Relaxed structures from a DFT study of Se on Si's site at the Frank partial of interstitial type in Si (Fd-3m)

They can include metastable forms and reference structures, such as a clean host or a free molecule. Learned potentials proposed many of the starting structures, and made any amorphous part.

The defect in the dipole's cell (SeSi623, charge +1), relaxed in r2SCAN:
624
Lattice="20.0514 -20.3168 -0.0005 20.2121 20.3168 -0.0013 0 0 15.3992" pbc="T T T"
Si 25.354 -12.408 0.014
Si 25.364 -10.068 0.044
Si 18.644 -9.763 0.019
Si 14.121 -9.157 0.011
Si 20.892 -9.021 0.033
Si 14.141 -6.766 0.045
Si 29.926 -6.663 0.046
Si 29.958 -4.303 0.012
Si 25.575 6.787 0.05
Si 18.801 9.019 0.034
Si 25.585 9.183 0.007
Si 21.049 9.771 0.017
Si 14.323 10.054 0.049
Si 14.329 12.401 0.016
Si 27.652 -9.554 0.077
Si 27.644 -7.18 0.077
Si 20.913 -6.672 0.064
Si 23.189 -5.997 0.075
Si 16.376 -5.895 0.064
Si 23.223 -3.624 0.102
Si 16.394 -3.515 0.112
Si 25.504 -2.944 0.109
Si 11.806 -2.81 0.12
Si 18.674 -2.736 0.116
Si 27.626 0.194 0.126
Si 21.057 2.749 0.119
Si 27.901 2.791 0.116
Si 23.338 3.527 0.114
Si 16.462 3.602 0.13
Si 23.342 5.91 0.063
Si 16.502 5.978 0.09
Si 9.78 6.551 0.12
Si 18.781 6.668 0.071
Si 12.047 7.13 0.104
Si 12.041 9.51 0.079
Si 25.411 -0.526 0.187
Si 18.736 -0.364 0.182
Si 21.019 0.376 0.18
Si 14.175 2.891 0.158
Si 9.762 4.155 0.171
Si 14.187 0.471 0.272
Si 11.923 -0.296 0.424
Si 8.295 -1.339 1.474
Si 6.006 -1.135 1.603
Si 31.205 1.341 1.611
Si 5.952 1.127 1.665
Si 33.523 1.165 1.701
Si 3.841 1.955 1.749
Si 22.068 18.35 1.742
Si 19.732 -19.147 1.768
Si 6.382 -4.762 1.845
Si 8.503 -3.633 1.844
Si 35.715 -1.918 1.8
Si 33.571 -1.097 1.778
Si 37.796 1.979 1.755
Si 22.121 16.009 1.841
Si 19.917 19.159 1.767
Si 24.116 -16.062 1.877
Si 17.553 -15.996 1.855
Si 19.748 -15.208 1.868
Si 26.441 -13.257 1.941
Si 13.079 -13.192 1.886
Si 19.746 -12.879 1.905
Si 15.265 -12.223 1.901
Si 21.98 -12.159 1.921
Si 15.277 -9.866 1.933
Si 10.813 -9.562 1.9
Si 17.506 -9.013 1.948
Si 10.86 -7.183 1.893
Si 33.309 -4.717 1.899
Si 35.602 -4.233 1.873
Si 28.84 -3.459 1.908
Se 28.665 -1.101 1.883
Si 31.176 3.67 1.872
Si 6.363 4.734 1.901
Si 33.299 4.798 1.862
Si 28.85 7.23 1.9
Si 22.199 9.031 1.944
Si 28.89 9.608 1.898
Si 24.426 9.892 1.927
Si 17.701 12.154 1.916
Si 24.43 12.25 1.89
Si 19.935 12.884 1.898
Si 26.612 13.229 1.871
Si 13.24 13.267 1.938
Si 19.926 15.216 1.859
Si 28.739 -10.454 2.012
Si 21.996 -9.828 1.956
Si 24.268 -9.218 1.972
Si 30.995 -7.514 2
Si 24.277 -6.865 1.996
Si 17.527 -6.651 1.985
Si 26.553 -6.29 2.01
Si 12.984 -6.025 1.973
Si 19.791 -5.878 1.997
Si 26.56 -3.909 2.02
Si 12.975 -3.59 2.035
Si 19.832 -3.514 2.035
Si 22.126 -2.787 2.044
Si 15.238 -2.734 2.044
Si 24.512 2.74 2.04
Si 19.9 3.528 2.038
Si 19.926 5.892 1.998
Si 26.743 6.042 1.974
Si 13.113 6.2 2.034
Si 22.188 6.668 1.982
Si 15.393 6.824 2.011
Si 8.697 7.484 2.03
Si 15.411 9.189 1.976
Si 17.686 9.818 1.955
Si 10.957 10.425 2.007
Si 22.189 -0.41 2.111
Si 17.591 0.422 2.112
Si 17.61 2.798 2.056
Si 10.797 3.15 2.131
Si 26.775 3.595 2.054
Si 13.078 3.794 2.073
Si 15.32 -0.34 2.169
Si 24.485 0.341 2.165
Si 10.881 0.714 2.424
Si 8.826 -0.071 3.337
Si 5.023 -1.923 3.549
Si 30.59 0.296 3.62
Si 7.153 1.593 3.584
Si 34.629 1.952 3.587
Si 20.749 -18.343 3.694
Si 32.292 -1.495 3.693
Si 2.865 -1.158 3.656
Si 36.806 -1.137 3.683
Si 2.836 1.155 3.674
Si 36.784 1.179 3.666
Si 18.896 18.356 3.691
Si 20.827 -16.001 3.787
Si 23.046 -15.266 3.805
Si 16.463 -15.221 3.785
Si 23.076 -12.953 3.843
Si 16.433 -12.898 3.822
Si 18.646 -12.093 3.834
Si 11.965 -10.205 3.83
Si 9.711 -6.533 3.808
Si 5.177 -4.212 3.76
Si 9.73 -4.143 3.792
Si 32.221 -3.828 3.812
Si 7.445 3.879 3.822
Si 34.503 4.246 3.78
Si 30.013 4.252 3.834
Si 30.006 6.62 3.827
Si 32.139 7.754 3.817
Si 27.743 10.261 3.824
Si 21.049 12.112 3.825
Si 27.786 12.625 3.8
Si 23.261 12.923 3.81
Si 16.608 12.961 3.836
Si 23.22 15.245 3.77
Si 16.627 15.277 3.795
Si 18.847 16.012 3.778
Si 25.357 -12.402 3.867
Si 25.37 -10.06 3.897
Si 18.656 -9.75 3.87
Si 27.658 -9.54 3.936
Si 14.126 -9.149 3.861
Si 20.906 -9.003 3.884
Si 27.645 -7.161 3.943
Si 14.143 -6.76 3.895
Si 20.94 -6.648 3.917
Si 29.904 -6.566 3.927
Si 23.224 -5.961 3.927
Si 16.379 -5.891 3.914
Si 29.913 -4.159 3.942
Si 23.344 5.91 3.908
Si 16.502 5.978 3.938
Si 18.782 6.668 3.919
Si 25.576 6.791 3.891
Si 18.801 9.02 3.882
Si 25.586 9.185 3.853
Si 12.038 9.515 3.931
Si 21.05 9.771 3.864
Si 14.321 10.056 3.897
Si 14.328 12.402 3.86
Si 23.301 -3.574 3.955
Si 16.397 -3.513 3.96
Si 25.612 -2.872 3.963
Si 11.805 -2.81 3.969
Si 18.678 -2.734 3.963
Si 18.743 -0.364 4.025
Si 25.841 -0.437 4.027
Si 21.029 0.376 4.016
Si 21.063 2.749 3.962
Si 14.175 2.891 4.007
Si 27.977 2.936 4.028
Si 23.344 3.528 3.952
Si 16.463 3.602 3.978
Si 9.761 4.156 4.022
Si 9.779 6.553 3.971
Si 12.045 7.133 3.955
Si 14.186 0.472 4.121
Si 11.921 -0.296 4.274
Si 28.259 0.477 4.333
Si 8.291 -1.339 5.324
Si 6.002 -1.135 5.452
Si 33.674 -1.096 5.532
Si 5.949 1.127 5.514
Si 33.748 1.169 5.536
Si 31.499 1.48 5.46
Si 19.733 -19.144 5.616
Si 35.79 -1.937 5.598
Si 3.838 1.955 5.599
Si 37.798 1.985 5.603
Si 22.067 18.351 5.59
Si 19.916 19.16 5.611
Si 24.116 -16.062 5.727
Si 17.559 -15.989 5.704
Si 19.755 -15.2 5.716
Si 13.101 -13.165 5.742
Si 10.86 -7.18 5.745
Si 6.381 -4.761 5.694
Si 33.308 -4.716 5.735
Si 35.609 -4.242 5.716
Si 8.502 -3.633 5.693
Si 33.339 4.834 5.726
Si 24.43 12.25 5.738
Si 19.936 12.884 5.745
Si 26.612 13.23 5.72
Si 19.927 15.215 5.705
Si 22.122 16.009 5.689
Si 26.443 -13.256 5.791
Si 19.756 -12.868 5.754
Si 15.281 -12.207 5.754
Si 21.991 -12.142 5.77
Si 15.286 -9.853 5.784
Si 22.016 -9.806 5.806
Si 10.813 -9.557 5.753
Si 24.292 -9.181 5.823
Si 17.514 -9.004 5.799
Si 30.993 -7.493 5.847
Si 17.534 -6.643 5.833
Si 12.985 -6.023 5.823
Si 19.799 -5.87 5.844
Si 31.223 3.754 5.754
Si 6.363 4.735 5.751
Si 19.927 5.892 5.845
Si 26.725 6.086 5.837
Si 22.189 6.668 5.828
Si 28.844 7.247 5.76
Si 22.2 9.031 5.791
Si 15.411 9.189 5.823
Si 28.888 9.62 5.755
Si 17.686 9.819 5.802
Si 24.426 9.893 5.774
Si 17.701 12.155 5.762
Si 13.243 13.269 5.779
Si 28.741 -10.451 5.864
Si 24.319 -6.815 5.851
Si 26.6 -6.2 5.87
Si 26.649 -3.789 5.898
Si 12.976 -3.589 5.884
Si 19.845 -3.506 5.877
Si 28.916 -3.117 5.931
Si 22.142 -2.777 5.879
Si 15.239 -2.733 5.891
Si 22.236 -0.401 5.912
Si 24.554 0.352 5.919
Si 17.612 2.798 5.903
Si 24.511 2.755 5.881
Si 19.902 3.528 5.881
Si 26.743 3.663 5.908
Si 13.077 3.794 5.922
Si 13.113 6.2 5.882
Si 15.393 6.824 5.859
Si 8.698 7.487 5.882
Si 10.955 10.44 5.853
Si 15.322 -0.34 6.015
Si 17.593 0.422 5.954
Si 10.796 3.15 5.98
Si 10.877 0.714 6.274
Si 28.887 -0.674 6.353
Si 8.821 -0.071 7.188
Si 30.914 0.13 7.26
Si 5.02 -1.923 7.4
Si 7.147 1.593 7.435
Si 20.747 -18.342 7.547
Si 32.553 -1.559 7.495
Si 2.862 -1.158 7.507
Si 36.809 -1.141 7.525
Si 2.834 1.156 7.525
Si 36.833 1.175 7.541
Si 34.696 1.96 7.476
Si 18.899 18.354 7.539
Si 20.829 -15.999 7.637
Si 16.48 -15.215 7.64
Si 5.177 -4.212 7.61
Si 9.728 -4.141 7.642
Si 34.527 4.252 7.638
Si 23.22 15.244 7.619
Si 16.633 15.274 7.643
Si 18.851 16.011 7.626
Si 23.047 -15.263 7.654
Si 16.441 -12.893 7.674
Si 23.08 -12.948 7.692
Si 25.361 -12.394 7.715
Si 18.652 -12.091 7.685
Si 11.961 -10.212 7.681
Si 25.377 -10.049 7.746
Si 18.657 -9.75 7.72
Si 14.124 -9.152 7.711
Si 20.906 -9.004 7.734
Si 14.143 -6.762 7.745
Si 9.709 -6.53 7.659
Si 32.255 -3.854 7.667
Si 7.444 3.878 7.672
Si 29.969 4.216 7.68
Si 29.988 6.598 7.68
Si 32.129 7.743 7.667
Si 18.802 9.02 7.73
Si 25.579 9.201 7.711
Si 21.05 9.77 7.713
Si 14.323 10.055 7.744
Si 27.739 10.27 7.679
Si 21.049 12.112 7.674
Si 14.33 12.402 7.705
Si 27.783 12.632 7.654
Si 23.262 12.922 7.66
Si 16.61 12.958 7.684
Si 27.663 -9.524 7.783
Si 27.661 -7.14 7.79
Si 20.933 -6.653 7.766
Si 29.924 -6.553 7.786
Si 23.213 -5.966 7.778
Si 16.38 -5.891 7.762
Si 29.944 -4.151 7.815
Si 23.263 -3.588 7.81
Si 16.399 -3.512 7.806
Si 25.549 -2.878 7.828
Si 11.805 -2.81 7.818
Si 18.682 -2.733 7.805
Si 21.049 0.378 7.835
Si 21.06 2.751 7.808
Si 27.91 2.859 7.833
Si 23.337 3.53 7.797
Si 16.463 3.602 7.824
Si 23.339 5.914 7.758
Si 16.503 5.978 7.786
Si 9.78 6.552 7.82
Si 18.782 6.668 7.766
Si 25.563 6.813 7.752
Si 12.046 7.134 7.801
Si 12.039 9.518 7.775
Si 25.554 -0.452 7.941
Si 18.755 -0.362 7.857
Si 14.175 2.889 7.854
Si 9.761 4.155 7.871
Si 14.184 0.47 7.965
Si 11.921 -0.297 8.12
Si 27.798 0.334 8.143
Si 8.286 -1.338 9.175
Si 31.405 1.379 9.238
Si 5.996 -1.136 9.305
Si 33.745 -1.099 9.423
Si 5.943 1.126 9.367
Si 33.688 1.164 9.362
Si 22.065 18.349 9.442
Si 19.75 -19.147 9.48
Si 6.38 -4.759 9.547
Si 8.501 -3.632 9.544
Si 35.845 -1.944 9.471
Si 3.83 1.954 9.454
Si 37.822 1.983 9.476
Si 22.124 16.008 9.539
Si 19.913 19.158 9.465
Si 24.115 -16.063 9.577
Si 17.566 -15.99 9.559
Si 19.76 -15.2 9.569
Si 26.443 -13.255 9.639
Si 13.088 -13.189 9.587
Si 19.758 -12.869 9.606
Si 15.271 -12.22 9.601
Si 21.992 -12.143 9.621
Si 15.279 -9.864 9.633
Si 10.811 -9.559 9.603
Si 17.508 -9.012 9.647
Si 10.859 -7.182 9.594
Si 33.33 -4.73 9.589
Si 35.625 -4.246 9.57
Si 31.2 3.679 9.568
Si 6.362 4.735 9.6
Si 33.318 4.803 9.566
Si 28.837 7.241 9.609
Si 22.196 9.033 9.643
Si 28.886 9.616 9.605
Si 24.421 9.899 9.632
Si 17.703 12.153 9.612
Si 24.426 12.255 9.593
Si 19.937 12.883 9.596
Si 26.609 13.233 9.574
Si 13.254 13.258 9.632
Si 19.929 15.215 9.556
Si 28.743 -10.449 9.71
Si 22.014 -9.808 9.655
Si 24.29 -9.184 9.672
Si 31.003 -7.502 9.694
Si 24.313 -6.82 9.699
Si 17.526 -6.651 9.683
Si 26.594 -6.204 9.716
Si 12.983 -6.024 9.672
Si 19.788 -5.879 9.694
Si 26.632 -3.794 9.742
Si 12.975 -3.59 9.732
Si 19.823 -3.515 9.729
Si 22.111 -2.786 9.736
Si 15.238 -2.734 9.738
Si 24.479 2.754 9.736
Si 19.897 3.528 9.729
Si 26.732 3.631 9.739
Si 19.923 5.893 9.695
Si 26.721 6.067 9.676
Si 13.116 6.195 9.727
Si 22.184 6.669 9.679
Si 15.395 6.822 9.708
Si 8.698 7.487 9.729
Si 15.413 9.187 9.671
Si 17.688 9.816 9.652
Si 10.96 10.433 9.701
Si 28.91 -3.147 9.775
Si 22.138 -0.409 9.791
Si 17.592 0.421 9.791
Si 24.4 0.355 9.83
Si 17.608 2.798 9.75
Si 10.798 3.148 9.829
Si 13.08 3.79 9.769
Si 15.322 -0.34 9.857
Si 28.838 -0.703 10.092
Si 10.882 0.712 10.123
Si 8.826 -0.071 11.035
Si 30.855 0.096 11.082
Si 5.012 -1.921 11.254
Si 32.522 -1.574 11.328
Si 7.152 1.592 11.281
Si 34.643 1.948 11.314
Si 20.744 -18.345 11.415
Si 2.851 -1.159 11.364
Si 36.826 -1.14 11.402
Si 2.831 1.154 11.385
Si 36.796 1.175 11.385
Si 18.912 18.354 11.405
Si 20.828 -16.002 11.491
Si 23.047 -15.266 11.505
Si 16.469 -15.223 11.488
Si 23.077 -12.952 11.543
Si 16.433 -12.901 11.522
Si 18.646 -12.097 11.533
Si 11.958 -10.22 11.528
Si 9.71 -6.531 11.509
Si 5.174 -4.21 11.462
Si 9.73 -4.142 11.492
Si 32.252 -3.872 11.509
Si 7.444 3.878 11.52
Si 29.97 4.184 11.509
Si 34.512 4.242 11.484
Si 29.99 6.575 11.517
Si 32.125 7.733 11.512
Si 27.738 10.265 11.529
Si 21.047 12.113 11.527
Si 27.784 12.628 11.503
Si 23.258 12.926 11.514
Si 16.616 12.954 11.536
Si 23.217 15.247 11.474
Si 16.641 15.27 11.497
Si 18.856 16.011 11.479
Si 25.359 -12.4 11.565
Si 25.373 -10.057 11.594
Si 18.651 -9.756 11.569
Si 27.66 -9.534 11.63
Si 14.12 -9.158 11.56
Si 20.899 -9.011 11.582
Si 27.655 -7.153 11.633
Si 14.138 -6.767 11.594
Si 20.924 -6.66 11.615
Si 29.922 -6.58 11.629
Si 23.203 -5.976 11.626
Si 16.373 -5.896 11.611
Si 29.941 -4.184 11.65
Si 23.332 5.914 11.61
Si 16.503 5.978 11.638
Si 18.782 6.667 11.619
Si 25.564 6.794 11.599
Si 12.049 7.122 11.647
Si 18.8 9.02 11.583
Si 25.581 9.188 11.559
Si 12.045 9.5 11.617
Si 21.048 9.771 11.566
Si 14.326 10.049 11.594
Si 14.337 12.394 11.558
Si 23.245 -3.599 11.657
Si 16.387 -3.517 11.657
Si 25.53 -2.891 11.672
Si 11.807 -2.81 11.668
Si 18.664 -2.738 11.657
Si 18.709 -0.366 11.716
Si 20.976 0.378 11.701
Si 21.041 2.75 11.661
Si 27.902 2.837 11.664
Si 14.177 2.89 11.705
Si 23.318 3.533 11.652
Si 16.465 3.601 11.676
Si 9.761 4.152 11.72
Si 9.78 6.549 11.668
Si 25.519 -0.466 11.779
Si 14.193 0.471 11.816
Si 27.776 0.313 11.906
Si 11.927 -0.297 11.971
Si 8.292 -1.339 13.022
Si 31.356 1.359 13.088
Si 6.003 -1.135 13.152
Si 5.955 1.127 13.216
Si 33.643 1.157 13.211
Si 19.711 -19.147 13.336
Si 35.806 -1.941 13.323
Si 33.693 -1.108 13.277
Si 3.844 1.953 13.302
Si 37.769 1.976 13.335
Si 22.055 18.353 13.305
Si 19.9 19.158 13.338
Si 24.116 -16.064 13.427
Si 17.553 -15.996 13.409
Si 19.75 -15.207 13.418
Si 13.083 -13.195 13.435
Si 15.265 -12.225 13.449
Si 10.859 -7.186 13.443
Si 6.381 -4.76 13.396
Si 33.33 -4.737 13.435
Si 35.622 -4.248 13.417
Si 8.503 -3.632 13.393
Si 31.19 3.665 13.41
Si 6.362 4.732 13.449
Si 33.307 4.796 13.413
Si 28.887 9.603 13.45
Si 24.429 12.25 13.441
Si 19.935 12.884 13.45
Si 26.61 13.232 13.422
Si 19.926 15.217 13.412
Si 22.12 16.011 13.393
Si 26.441 -13.26 13.488
Si 19.75 -12.875 13.455
Si 21.985 -12.151 13.47
Si 15.275 -9.869 13.482
Si 22.006 -9.816 13.504
Si 10.81 -9.565 13.45
Si 24.282 -9.197 13.52
Si 17.502 -9.017 13.496
Si 31.011 -7.55 13.52
Si 24.302 -6.835 13.546
Si 17.519 -6.656 13.532
Si 12.983 -6.027 13.523
Si 19.779 -5.886 13.542
Si 19.924 5.892 13.549
Si 26.724 6.046 13.526
Si 22.186 6.668 13.535
Si 28.84 7.222 13.45
Si 22.197 9.031 13.495
Si 15.412 9.188 13.525
Si 17.687 9.818 13.506
Si 24.424 9.892 13.48
Si 10.964 10.401 13.54
Si 17.7 12.155 13.469
Si 13.253 13.25 13.48
Si 28.741 -10.461 13.556
Si 26.584 -6.228 13.56
Si 26.616 -3.823 13.577
Si 12.975 -3.591 13.584
Si 19.81 -3.523 13.578
Si 28.898 -3.196 13.588
Si 22.093 -2.797 13.582
Si 15.238 -2.735 13.593
Si 22.097 -0.419 13.628
Si 24.467 2.742 13.583
Si 17.608 2.798 13.607
Si 19.898 3.528 13.589
Si 26.729 3.597 13.584
Si 13.079 3.792 13.621
Si 13.114 6.198 13.581
Si 15.394 6.823 13.56
Si 8.697 7.479 13.577
Si 15.319 -0.34 13.719
Si 24.343 0.343 13.652
Si 17.588 0.422 13.662
Si 10.798 3.149 13.68
Si 28.839 -0.746 13.819
Si 10.884 0.713 13.972
Si 8.829 -0.073 14.885
Si 30.78 0.094 14.951
Si 5.025 -1.923 15.1
Si 7.156 1.593 15.134
Si 20.75 -18.345 15.248
Si 32.461 -1.569 15.188
Si 2.868 -1.158 15.21
Si 2.837 1.155 15.226
Si 36.732 1.173 15.25
Si 34.56 1.931 15.194
Si 20.825 -16.003 15.338
Si 16.457 -15.231 15.337
Si 5.177 -4.212 15.311
Si 9.73 -4.143 15.341
Si 36.762 -1.143 15.272
Si 34.497 4.233 15.334
Si 27.785 12.625 15.35
Si 23.22 15.245 15.321
Si 18.845 16.014 15.332
Si 18.865 18.359 15.267
Si 23.044 -15.269 15.354
Si 23.072 -12.957 15.392
Si 16.424 -12.907 15.372
Si 18.638 -12.104 15.383
Si 11.959 -10.22 15.377
Si 9.71 -6.533 15.357
Si 32.249 -3.878 15.351
Si 7.446 3.879 15.371
Si 29.967 4.172 15.354
Si 29.99 6.569 15.364
Si 32.124 7.732 15.36
Si 27.741 10.261 15.373
Si 21.049 12.112 15.377
Si 23.261 12.924 15.361
Si 16.608 12.961 15.391
Si 16.629 15.278 15.354
